Calculated properties

formula; functional; remark; nearest-neighbour distance to Si at the preferred adsorption site [Å]; perpendicular height over the clean surface's highest atom, in the most favorable site [Å]; magnitude of the Hirshfeld atomic spin population N↑ − N↓ of the adatom at the minimum-energy site [Bohr magnetons]
single platinum adatom on the chlorine-terminated (111) surface of silicon (one chlorine atom per top-layer atom); r2SCAN+rVV10; "the adatom is metastable, as it's lower once it enters or rearranges the surface; it lies within the top layers, so is no ordinary adatom"; 2.37; -2.18; 0.00